compound & case & method & remark & result \\
\hline
gas-phase reaction ZnMe(NHiPr) → ZnHMe + HN=CMe2 & - & ωB97M-V//PBE0-D3(BJ) & not checked against measurements & one-step enthalpic barrier at 298 K 159.4 kJ mol⁻¹; one-step Gibbs energy of the transition state relative to the reactants at 298 K and 1 bar 164 kJ mol⁻¹; one-step Gibbs energy of the transition state relative to the reactants at 500 K and 1 bar 167 kJ mol⁻¹; one-step Gibbs energy of the transition state relative to the reactants at 700 K and 1 bar 169 kJ mol⁻¹ \\
a Ga dangling bond (backed by three N) near the interface of Al2O3 on Al0.25Ga0.75N(0001) & 0.9 Å into the Al0.25Ga0.75N from interface 1, the Ga face, (0001), of Al0.25Ga0.75N against Al2O3, total charge 0, reaction: Ga• + H2O → Ga-OH + H & r2SCAN meta-GGA & one path at one site in one model; the released atom ends up bonded, not free; only H's modes are counted; not checked against measurements & ΔE$_{ZPE}$‡ (forward, H) -0.197 eV; ΔZPE of the forward barrier for D -0.140 eV; zero-point correction to the reverse barrier with hydrogen 0.008 eV; ZPVE correction to the reverse reaction barrier with D 0.006 eV; zero-point vibrational energy (ZPVE) correction to the energy of reaction, with H -0.205 eV; ΔE$_{ZPE}$ (reaction, D) -0.145 eV \\
polar orthorhombic HfO$_{2}$ (space group 29) with a cation-site Ti fraction of 6.25% & single-domain (001) epitaxial film at -3% in-plane biaxial strain, single Hf$_{30}$Ti$_{2}$O$_{64}$ SQS, 1 ∥ long axis, 3 ∥ polarization defined relative to the fluorite phase & DFT (PBEsol) & not checked against measurements & piezoelectric tensor element e33 -0.30 C/m²; piezoelectric tensor element e31 -0.77 C/m²; piezoelectric tensor element e32 -1.64 C/m²; piezoelectric tensor element e15 0.01 C/m²; piezoelectric tensor element e24 0.95 C/m² \\
transition state for WF$_{6}$ + SiH(OSiH$_{3}$)$_{3}$ → W(Si(OSiH$_{3}$)$_{3}$)F$_{5}$ + HF in the gas phase & singlet path; second reactant: a molecular model of a hydride; surface modeled: silica & ωB97X-D3(BJ) & - & magnitude of ν$_{imag}$ 1037 cm-1; W···H separation in the additional bonding contact between the reactants 1.95 Å; Mayer bond order of the additional W–H bond between the two reactants 0.24; F···Si separation in the additional bonding contact between the reactants 2.28 Å; Mayer bond order of the additional F–Si bond between the two reactants 0.17; sum of Hirshfeld charges on the atoms of the first reactant -0.10 e \\
zinc blende Al0.83Sc0.17N with Gd on 2.08% of the cation sites & stress-free, one quasi-random Al39Sc8GdN48 cell & DFT-LDA & not checked against measurements & energy relative to the wurtzite phase 72.8 meV per formula unit \\
alpha-gallium(III) nitride & complex formed by a gallium vacancy defect and a manganese dopant on a gallium site, total magnetic moment 3 μB for q = -2 and 4 μB for q = -3 & r2SCAN meta-GGA & such values missed their lab check & reorganisation energy λ for q = -2, starting at the q = -3 equilibrium geometry 0.52 eV; Huang–Rhys factor for lattice relaxation after the charge-state change -3 → -2, evaluated in charge state -2 11; 1D effective phonon energy ħΩ, charge -2, -2/-3 CCD 40 meV; reorganisation energy λ for q = -3, starting at the q = -2 equilibrium geometry 0.63 eV; Huang–Rhys factor for lattice relaxation after the charge-state change -2 → -3, evaluated in charge state -3 14; 1D effective phonon energy ħΩ, charge -3, -2/-3 CCD 40 meV \\
β-trisilicon tetranitride & complex formed by a hydrogen interstitial defect and a carbon dopant on a silicon site, charge state 0, total spin 1/2, point group approx. Cs & DD-PBE0 on HSE06 geometries & this charge is never the stable one & integrated spin density summed over all C sites 0.62 electrons; integrated spin density summed over all H sites 0.02 electrons; integrated spin density summed over all N sites 0.27 electrons; integrated spin density summed over all Si sites 0.10 electrons \\
[Sr(NH$_{3}$)(H$_{2}$O)$_{8}$]2+ in water & tricapped trigonal prismatic, singlet & B3LYP-D4/C-PCM with 12 explicit outer waters & - & Sr–NH₃ distance (mean) 2.724 Å; average Sr–OH₂ bond length 2.740 Å; total number of HBs donated to the outer solvating waters 14; number of solute–outer water hydrogen bonds with the solute as acceptor 5 \\